Computed values

## amorphous InGaZnO4 of low density (4.75 g/cm³), O atom (bonded to 2 In and 1 Ga; 3.83 Å from the defect) at interstitial H (charge -1; as a hydroxyl; nearest metals Zn at 2.4 Å, In at 2.7 Å, Ga at 3.0 Å, Zn at 3.4 Å and Zn at 4.0 Å)
r2SCAN meta-GGA results
remark: such values missed their lab check; a learned potential made the glass; metals trap two of the electrons, and in HSE06 such forms are almost never as stable as charge +1; includes a lasting rearrangement of the glass
¹⁷O quadrupolar coupling constant C_Q: 5.31 MHz
electric field gradient asymmetry parameter: 0.60